Task: estimate the DFT-HSE06 result for Mg on Al's site next to interstitial H in α-Al2O3 (R-3c) (in its lowest form at each charge) (remark: the supercell may bias an open shell's anisotropy; not checked against measurements).
Answer: P_min (q = +2, E_F at VBM), lowest principal value of the elastic dipole tensor P_ij (P > 0 for expansion) 10.0 eV, P_2 (principal elastic dipole components ordered P_1 ≤ P_2 ≤ P_3, positive = expansive), q = +2, E_F = E_VBM 12.0 eV and largest principal elastic dipole component, q = +2, Fermi level referenced to and set at the VBM (positive sign for lattice dilation) 25.8 eV